optB88-vdW gives benitoite (TiBaSi3O9) a formation enthalpy of -3.15 eV/atom.